HSE06 on r2SCAN geometries gives Be_i at the mixed-type threading dislocation (b = a+c) in aluminium nitride (P63mc) (Burgers vector 1/3⟨11-23⟩, line along [0001], glide plane (1-100), lowest core structure found, one defect per 10.0 Å of line) (remark: not checked against measurements) a ground-state charge of the core-segregated defect with E_F at the middle of the band gap of 0.00 e, a lowest-formation-energy charge state in the bulk crystal, E_F at midgap of 2 e, a core-site defect level (+2/0) above bulk E_v of 2.48 eV, a core-site defect level (0/-2) above bulk E_v of 3.95 eV, a +2/+1 charge-state transition energy in the bulk crystal, away from the dislocation, referenced to the bulk valence band edge of 3.64 eV and a +1/0 charge-state transition energy in the bulk crystal, away from the dislocation, referenced to the bulk valence band edge of 4.36 eV. DD-PBE0 on r2SCAN geometries gives an extra Ni atom in amorphous Ta2O5 (Fermi level at mid-gap) (remark: not checked against measurements; a learned potential made the glass) a preferred charge state of 2 e. r2SCAN+rVV10 on r2SCAN geometries predicts that Ni interstitial in a-TiO2 (Fermi level at mid-gap) (remark: not checked against measurements; a learned potential made the glass) has a preferred charge state of 2 e. DFT (r2SCAN) gives one excess Ir atom in amorphous carbon hydrogenated to 36 at.% H (Fermi level at mid-gap) (remark: not checked against measurements; the glass is a bond-switching model; charge or spin leaves the guest in some cells) a preferred charge state of 0.00 e.